First-principles data

Crystal	Space group	Case	Method	Result
PtAu₄Li₄	I4/mmm, No. 139	-	LDA (VWN)	density of states N(E) averaged over approximately EF ± 0.2 eV 0.245 states/eV per atom
CeRu₂CP	Cmcm, No. 63	-	MS-B86bl	density of states N(E) averaged over approximately EF ± 0.2 eV 1.081 states/eV per atom
Ti₃In₅	Pmmm, No. 47	-	LDA	density of states N(E) averaged over approximately EF ± 0.2 eV 0.624 states/eV per atom
NiBiNO	P4/nmm, No. 129	3 GPa	HSEsol	density of states N(E) averaged over approximately EF ± 0.2 eV 0.112 states/eV per atom
VPt₂Se₅Te	P3m1, No. 156	-	rVV10	density of states N(E) averaged over approximately EF ± 0.2 eV 0.402 states/eV per atom; near-EF spin polarization 66.16 %; largest atomic spin magnetic moment 1.489 μB
InRuGa	Cmcm, No. 63	-	optB88-vdW	density of states N(E) averaged over approximately EF ± 0.2 eV 0.401 states/eV per atom
YNi₂Zn	Pmma, No. 51	[100]–[001] shear strain: +2.4%	LDA	density of states N(E) averaged over approximately EF ± 0.2 eV 0.705 states/eV per atom
ZrTiSe4	P2/m	-3% biaxial strain in the (001) plane	mBEEF	density of states N(E) averaged over approximately EF ± 0.2 eV 0.105 states/eV per atom
V₂AlC	P6₃/mmc, No. 194	at the lattice parameters of Ta₂AlC	PBEsol	density of states N(E) averaged over approximately EF ± 0.2 eV 0.730 states/eV per atom
CaAu2Sn7	I4/mmm	+0.75% uniaxial strain along [001]	r²SCAN	density of states N(E) averaged over approximately EF ± 0.2 eV 0.411 states/eV per atom; total energy per atom referenced to zero strain 0.074 meV per atom; uniaxial stress (tension positive) 0.293 GPa
MgY₂GaO	P4/mmm, No. 123	-	PBEsol	density of states N(E) averaged over approximately EF ± 0.2 eV 0.632 states/eV per atom; Hill shear modulus 52.42 GPa; E_Hill 130.7 GPa; single-crystal elastic constant C11 188.0 GPa; single-crystal elastic constant C12 26.38 GPa; single-crystal elastic constant C13 58.98 GPa
V₂ZrS₄Te₂	P3̄m1, No. 164	-	PBEsol+SOC	density of states N(E) averaged over approximately EF ± 0.2 eV 0.551 states/eV per atom; largest atomic spin magnetic moment 1.229 μB; highest atom-resolved orbital moment mL in absolute value 0.016 μB
antiperovskite Lu₃AlC	-	-	LAK	density of states N(E) averaged over approximately EF ± 0.2 eV 0.106 states/eV per atom
ScVIr₆	P4/mmm, No. 123	[100]–[001] shear strain: +2.25%	TPSS	density of states N(E) averaged over approximately EF ± 0.2 eV 0.761 states/eV per atom
Nb5MoSn2	P-4m2	-2% biaxial strain in the (001) plane	PBEsol	density of states N(E) averaged over approximately EF ± 0.2 eV 0.921 states/eV per atom; total energy per atom referenced to zero strain 16.98 meV per atom; mean biaxial stress (tension positive) -7.821 GPa
W₃Ta₂TiAl₂	Pm, No. 6	-	PBEsol	density of states N(E) averaged over approximately EF ± 0.2 eV 1.069 states/eV per atom
Ir₇Pt	Fmm2, No. 42	uniaxial [001] strain of +3%	LAK	density of states N(E) averaged over approximately EF ± 0.2 eV 1.301 states/eV per atom
Zr₂IrNi₃Si₄	P4̄m2, No. 115	+1% (001) biaxial strain, out-of-plane dimension fixed	LDA	density of states N(E) averaged over approximately EF ± 0.2 eV 0.411 states/eV per atom
TiVB₂	Amm2, No. 38	-	r2SCAN+rVV10	density of states N(E) averaged over approximately EF ± 0.2 eV 0.449 states/eV per atom; Fermi velocity averaged over the Fermi surface 3.827 10⁵ m/s
V₂O	P3̄m1, No. 164	-	HSE06	density of states N(E) averaged over approximately EF ± 0.2 eV 0.384 states/eV per atom; Fermi velocity averaged over the Fermi surface 4.491 10⁵ m/s
Tl2Cu3Se4	Fmmm	-	LDA	density of states N(E) averaged over approximately EF ± 0.2 eV 0.595 states/eV per atom
C15 TiCo₂	Fd3̄m, No. 227	-	SCAN	density of states N(E) averaged over approximately EF ± 0.2 eV 1.334 states/eV per atom
Pt₄Cu₃Al	I4/mmm, No. 139	+2% (001) biaxial strain	PBEsol	density of states N(E) averaged over approximately EF ± 0.2 eV 0.357 states/eV per atom; total energy per atom referenced to zero strain 2.995 meV per atom; mean biaxial stress (tension positive) 1.886 GPa
Ag₂In₃Bi	Fmm2, No. 42	-	PBEsol	density of states N(E) averaged over approximately EF ± 0.2 eV 0.430 states/eV per atom